Calculated properties

Formula & System & Functional & Remark & Result \\
\hline
bare Cu(111) & reaction [C4H10O3P]* + HfI4 → I* + [C4H10O3P]HfI3* at a full inhibitor layer of butylphosphonic acid (bound by BuPO3H2 → PC4H10O3* + ½ H2; 5.4 per nm²), less one molecule per cell,, 1.48 nm² cell, gas at 10 Pa & transition-state theory on r2SCAN+rVV10 & not checked against measurements; a lower path may exist; from a constrained structure, not a true saddle; the reference layer relaxed to a lower form; the top may be a constrained point on the way into the layer; with estimated vibrations & log10 of the net rate per site in s⁻¹, ignoring competing reactions (150 °C) -20.8; log10 of the net rate per site in s⁻¹, ignoring competing reactions (250 °C) -17.0; log10 of the net rate per site in s⁻¹, ignoring competing reactions (350 °C) -14.5 \\
amorphous HfO$_{2}$ with 6.7 OH/nm² & reaction C6H6N* + H2O → aniline + OH* at a full inhibitor layer of aniline (bound by aniline + OH* → C6H6N* + H2O; 4.2 per nm²), 1.19 nm² cell, gas at 10 Pa & transition-state theory on rev-vdW-DF2//r2SCAN+rVV10 & r2SCAN+rVV10 missed its lab check on layers' densities and losses; a higher saddle may lie on the way; one patch of a glass that a learned potential made; the loss may only thin the layer & log10 of the net rate per site in s⁻¹, ignoring competing reactions (150 °C) 2.8; log10 of the net rate per site in s⁻¹, ignoring competing reactions (250 °C) 2.4; log10 of the net rate per site in s⁻¹, ignoring competing reactions (350 °C) 2.1; log10 of the net rate per site in s⁻¹, ignoring competing reactions (450 °C) 2.0 \\